Computed values

melt-quenched amorphous InGaZnO$_4$ (quench rate 270 K/ps), Ga atom (bonded to 4 O; 3.60 Å from the defect) at interstitial H (charge +1; as a hydroxyl; nearest metals Ga at 2.4 Å, In at 2.6 Å, In at 2.8 Å, Zn at 2.9 Å and Ga at 3.1 Å) by r2SCAN (remark: not checked against measurements; a learned potential made the glass; without the cell's charged background, about 0.2 eV higher per unit of positive charge; with the core hole its sign may differ) → initial-state Ga 1s binding-energy shift (relative to its element's mean in the defect-free film) -0.03 eV, initial-state Ga 1s binding-energy shift (relative to the same atom without the defect) 0.06 eV